First-principles data

r²SCAN+rVV10 predicts that GeNa2PbSeTe3 in Cm has an average electron effective mass of 0.43 m0.